free-standing (101)-oriented anatase TiO2 film (I41/amd, 5 cation layers thick), zero adsorbate coverage by r²SCAN on r²SCAN+rVV10 geometries (remark: not checked against measurements; these methods wrongly put other TiO2 phases below rutile) -> energy relative to the bulk rutile (P42/mnm) phase 120.7 meV per cation, energy of the crystal that it was cut from relative to the bulk rutile (P42/mnm) phase -42.5 meV per cation